Simulation summary

## Cs₂NaYbBr₆ [No. 225]
r2SCAN+rVV10 results
E_above_hull: 0.0 meV/atom
E_coh per atom: 3.38 eV/atom
mass density: 4.51 g/cm3
spin-orbit-corrected formation energy per atom: -2.006 eV/atom